manganese at the coincidence-lattice interface of iridium (111) with the nitrogen-terminated (0001) face of WC-type TaN, 1 solute per 1.02 nm², 16:13 surface unit cell match, twist angle 13.9°, TaN strain 2.7% and 2.7% | RPBE (remark: not checked against measurements; an idealized interface, with no sites tried inside the TaN) | E_seg at the most favorable segregation site, relative to a substitutional site in bulk Ir (negative if bound) -0.52 eV
W2C (space group P-31m, #162), vacancy-assisted Cr migration, substitutional on the W site, paired with V_W | RPBE on r2SCAN geometries | μ(Cr) in the lowest-energy state 1.31 μB
chlorinated m-HfO2(-111) with 2.3 terminal Cl per nm² plus 6.9 bridging Cl per nm², surface Hf atom (bonded to 4 O and 3 Cl, and to F of the adsorbate; 2.0 Å below the adsorbate-free surface's top heavy atom) beside reacted HF (split into F (on Hf) and H (on Cl)), adsorbate coverage of 0.76 per nm² | r2SCAN ΔSCF on r2SCAN+rVV10 geometries (remark: its lab check passed, but had no case like this; other products may be lower; less sure for a transition metal in a compound) | ΔEB(Hf 4f7/2) relative to the substrate line 0.39 eV | Hf 4f7/2 initial-state shift vs. the substrate line 0.35 eV | final-state (screening) contribution to the Hf 4f7/2 binding energy shift from the substrate line 0.04 eV
an extra N atom in amorphous Ti37Al27C36, in one cell, at the most stable site, with nearby atoms Al 2.06, Ti 2.06, Ti 2.09, Ti 2.09, Ti 2.10, Ti 2.14 Å away, without zero-point energy | RPBE on rescaled r2SCAN geometries (remark: not checked against measurements; a most stable site has a host atom moved to another place, and a lower one may have been missed; a learned potential made the glass) | ΔE_sol per atom from N2(g) at the lowest-energy site -1.48 eV
gaseous SiMe3(OAc), name: (acetato)trimethylsilane | binary-encounter-Bethe (BEB) theory on G0W0 levels//ωB97X-D3(BJ) (remark: this method missed its lab check) | total electron ionization (EI) cross-section maximum 20.5 Å²
Ge, defect pair of P at a substitutional site and a lattice vacancy, spin magnetic moments of 1 and 0 μB in charge states -2 and -3, respectively | DD-r2SCAN (remark: less sure for a partly filled level; from an extrapolated curve; such barriers missed their lab check, and real ones can be far lower) | classical hole-capture energy barrier from the crossing of the configuration-coordinate curves, initial charge -3 1.91 eV
nitrogen vacancy with an added hydrogen atom near the interface of Al2O3 deposited on GaN(0001), 4.1 Å deep in GaN, interface 1, Ga-face (0001) GaN/Al2O3 | HSE06 hybrid DFT (remark: one site in one model; a metastable level; the passivant doesn't stay bonded at the defect; this method missed its lab check) | (+2/+1) charge transition level above the VBM of GaN 2.40 eV
α-TeO2, Br substitutional on O | HSE06 hybrid DFT (remark: this charge state isn't settled) | d_min(Br–Te), q = +1 2.59 Å | Br dopant offset from the lattice site at q = +1 0.33 Å | d_min(Br–Te), q = -1 2.59 Å | Br dopant offset from the lattice site at q = -1 0.28 Å | d_min(Br–Te), q = -3 2.83 Å | Br dopant offset from the lattice site at q = -3 0.45 Å
surface reaction H2* + Cl* ⟶ HCl* + H* over mixed Al–Ir-terminated IrAl(110) with 7.8 nm⁻² of preadsorbed Cl, cell cross-section 1.02 nm^2 | rev-vdW-DF2 (remark: the layer rearranges into a higher form than its reference, and a lower one may exist) | breaking H–H bond length in the transition state 0.92 Å | H···Cl distance in the TS geometry (bond making) 1.74 Å | modulus of the imaginary harmonic frequency of the transition structure on a rigid slab 688 1/cm | q_ads(TS), net Bader charge -0.38 e | ZPE correction to the forward barrier 0.02 eV
Cu (space group Fm-3m, #225), cleavage along a (100) plane doped with Cr at Cu sites, Cr coverage 3.92 atoms nm⁻² or 1 per 4 primitive 1×1 cells, no net cell charge, cleavage through a 1.79 Å interlayer gap | PBEsol on rescaled r2SCAN geometries (remark: not checked against measurements) | relaxed work of separation W_sep (both surfaces combined) 3.71 J/m2
alpha-Al2O3 (space group R-3c), Hf on Al's site next to N on O's site, charge 0, atom: Al with 1 N at 1.84 Å and 5 O at 1.87 to 2.01 Å, 1.8 Å from the defect | HSE06 ΔSCF on r2SCAN geometries (remark: such values missed their lab check, which had only other elements) | Al 2p binding energy shift with respect to the pristine bulk -0.62 eV
a-HfO2 on a-In3GaZn2O8, added O atom (bonded to 3 Hf at 2.13 to 2.23 Å; 2.8 Å into the amorphous HfO2 from the interface) at interstitial O (charge 0; 2.8 Å into the amorphous HfO2 from the interface) in a stack | HSE06 ΔSCF (remark: atoms' shifts narrowly missed their lab check; one small model of the interface; includes a wider rearrangement of the stack; atoms move off their sites) | O 1s XPS peak shift toward higher binding energy from the average position inside the amorphous HfO2 before the defect is introduced -0.16 eV